GaSb, diffusion of interstitial manganese, zinc-blende, charge state +1, unpaired electrons: 4; RPA+ on r²SCAN's orbitals; ΔE_m for three-dimensional migration: 0.24 eV
Al₂O₃ in C2/m, no. 12, diffusion of interstitial zinc, θ-phase, charge state 0; HSE06; E_mig along [0 1 0]: 0.44 eV
HfO₂, V_O-mediated N_O diffusion, monoclinic, charge state -1; RPA+ on r²SCAN's orbitals (remark: this method missed its lab check); migration energy E_m parallel to [0 1 0]: 3.33 eV
Y₄Zr₃O₁₂ in P-1, no. 2, migration of the oxygen vacancy, ion charge: -2, path: the easiest; r²SCAN on a learned potential's paths; migration energy ΔE_m: 0.83 eV
BN, diffusion of interstitial bromine, hexagonal, charge state -1; r2SCAN (remark: this method missed its lab check); E_m in the (0 0 1) plane: 0.17 eV
SiC, diffusion of interstitial hafnium, 4H, charge state 0; r2SCAN (remark: The lowest form's or the saddle's largest moves, in the smaller cell and then in HSE06, add up to over 0.8 Å, so HSE06's value is less sure; this method missed its lab check); E_m in the (0 0 1) plane: 1.98 eV
Si₂N₂O, diffusion of interstitial potassium, orthorhombic, charge state +1; RPA+ on r²SCAN's orbitals (remark: this method missed its lab check); migration energy E_m parallel to [0 0 1]: 0.91 eV
CaS, S migration by the vacancy mechanism, rock-salt, charge +2; CCSD(T) embedded in RPA+ (remark: not checked against measurements); energy barrier of the shortest elementary jump (4.03 Å): 2.02 eV
Ga₂O₃, V_O-mediated S_O diffusion, β-phase, charge state +2; HSE06 (remark: this method missed its lab check); migration energy E_m parallel to [0 1 0]: 2.11 eV
SnO₂, V_O-mediated Cl_O diffusion, rutile, charge state +3; RPA+ on r²SCAN's orbitals (remark: this method missed its lab check); ΔE_m for three-dimensional migration: 1.85 eV
InGaZnO₄ in P2/m, no. 10, diffusion of interstitial boron, ordered crystalline, charge state +3; r2SCAN; E_mig along [0 1 0]: 1.33 eV; upper-bound migration energy E_m parallel to the (0 0 1) plane: 1.60 eV; upper-bound migration barrier for 3D percolation: 4.15 eV
GaAs, diffusion of interstitial gold, zinc-blende, charge state +1; r2SCAN; ΔE_m for three-dimensional migration: 0.28 eV
TiO₂, diffusion of interstitial aluminum, rutile, charge state +3; r2SCAN (remark: this method missed its lab check); migration energy E_m parallel to [0 0 1]: 0.34 eV
ZrO₂, diffusion of interstitial tantalum, monoclinic, charge state +5; HSE06 (remark: The lowest form's or the saddle's largest moves, in the smaller cell and then in HSE06, add up to over 0.8 Å, so HSE06's value is less sure; In earlier runs, with structures that HSE06 relaxed itself, its barrier was 2.10 eV, so r2SCAN's may not suit this or the later methods; this method missed its lab check); migration energy E_m parallel to [1 0 1]: 1.97 eV
In2O3, Cl migration by the interstitial mechanism, bixbyite, charge -1; RPA+ on HSE06's orbitals (remark: this method missed its lab check); ΔE_m for three-dimensional migration: 2.00 eV
GaP, diffusion of interstitial palladium, zinc-blende, charge state 0; RPA+ on HSE06's orbitals; ΔE_m for three-dimensional migration: 0.38 eV
ZnSe, diffusion of interstitial fluorine, zinc-blende, charge state -1; r2SCAN (remark: this method missed its lab check); ΔE_m for three-dimensional migration: 1.29 eV
rhombohedral Sb in R-3m, no. 166, diffusion of interstitial antimony, path: the easiest; r²SCAN+rVV10 on a learned potential's paths; migration energy ΔE_m: 0.14 eV
ZnS, Ge migration by the interstitial mechanism, zinc-blende, charge 0; RPA+ on HSE06's orbitals (remark: this method missed its lab check); ΔE_m for three-dimensional migration: 0.69 eV
HfSiO₄, diffusion of interstitial sodium, zircon-type, charge state +1; RPA+ on r²SCAN's orbitals (remark: this method missed its lab check); migration energy E_m parallel to [0 0 1]: 0.18 eV
YF₃ in Pnma, no. 62, diffusion of interstitial magnesium, orthorhombic, charge state +2; r2SCAN; E_mig along [0 1 0]: 1.81 eV; upper-bound migration barrier for 3D percolation: 2.50 eV
SrTiO3 in I4/mcm, C migration by the vacancy mechanism, tetragonal, on O's site, paired with a vacancy of O, charge 0; r2SCAN; ΔE_m for 3D migration: 2.14 eV; energy of the highest saddle point for an impurity jump: 2.14 eV
ordered Si₀.₅Ge₀.₅ in F-43m, no. 216, diffusion of interstitial zirconium, ordered zinc-blende, charge state 0, unpaired electrons: 2; r2SCAN; ΔE_m for 3D migration: 2.09 eV
ZnO in P63mc, C migration by the vacancy mechanism, wurtzite, on O's site, paired with a vacancy of O, charge 0; HSE06; ΔE_m for 3D migration: 1.99 eV; energy of the highest saddle point for an impurity jump: 0.94 eV